First-principles data

Crystal; Functional; Theoretical direct band gap [eV]; lab value
rock-salt gallium(III) nitride; PBE0@PBE; 4.982; GaN (hexagonal, P63mc): band gap = 3.4 eV